Simulation summary

Within SevenNet-0 (machine-learned potential), the (010) surface of Ni2GeSi (P21/m) (3.4 Å film) is found to have a γ_surf of 1.23 J m-2.
cubic GdS (110) (Fm3̄m) (thickness t = 5.9 Å) was studied in GGA-PBEsol (remark: not the ground state), where its maximum spin magnetic moment on a single atom equals 6.856 Bohr magnetons.
Within PBE+D3, Ga2TeSe (P-6m2) is found to have a formation energy of -0.45 eV per atom.
Within GGA-PBEsol, trigonal Si₂GeSn (P3m1) is found to have a V/N of 24.0 Å3/atom.